CdO₄SnZn (Pmc2₁) | PBEsol (remark: doubtful: the cell and its end members may not have kept one structure) | ΔE_mix vs. Pbam Cd₂SnO₄ and Pbam Zn₂SnO₄ 45.84 meV atom⁻¹